Compound	Space group	System	Theory	Remark	Result
TaMoN2(11-20) slab	P-6m2	7.2 Å slab	r2SCAN	-	calculated band gap 0.00 eV
Cu2SnCl6	R-3	-	HSE06+D3	-	calculated band gap 2.32 eV
VSiSb	P4/nmm	neutral V vacancy, 24-atom cell	PBEsol	-	density of states within about 0.4 eV of the Fermi level 0.389 states/eV per atom
Ni3AgAl4	P4/mmm	-	r2SCAN	-	lattice constant a 2.874 Å; lattice constant c 12.42 Å
NbW2Mo8(100) slab	C2/m	16.8 Å slab	HSE06	-	calculated band gap 0.00 eV
Sc4Ru3Si(110) slab	P4/mmm	11.4 Å slab	BLYP	-	work function 3.80 eV
barium silicide	P4_332	aluminum dopant on a silicon site (Al_Si), 1 in every 32 substituted	mBEEF	doubtful: it includes the strain energy of another functional's geometry	substitution energy 0.16 eV
ZrCo4P2	P4_2/mnm	-	PBEsol	-	density of states within about 0.4 eV of the Fermi level 1.073 states/eV per atom; spin polarisation near the Fermi level -7.32 %; largest spin moment on one atom 0.236 μB
Nb2WCrC2(110) slab	P4mm	8.9 Å slab	PBEsol	-	density of states within about 0.2 eV of the Fermi level 0.719 states/eV per atom
ordered ZrSi0.25Ge1.75	Cm	-	SevenNet-l3i5 (machine-learned potential)	-	volume 18.4 Å³/atom
Ni3Cu(11-20) slab	R-3m	7.4 Å slab	r2SCAN	doubtful: it includes the strain energy of another functional's geometry	surface energy 2.31 J/m2
Zr2I2BrCl	P1	-	rVV10	-	formation energy -1.42 eV/atom
titanite-type CaGe2O5	C2/c	-	HSE06	-	calculated widest gap near the Fermi level 4.607 eV; calculated gap between filled and empty levels 4.607 eV
ordered Ga0.2Al0.8N	Immm	-	r2SCAN	-	hole mass (harmonic mean over directions) 0.670 m_e
Zn3STeSe	Cc	-	HSE06	-	volume 23.8 Å³/atom
BaYNO	Pca21	-	SevenNet-0 (machine-learned potential)	-	volume 21.9 Å³/atom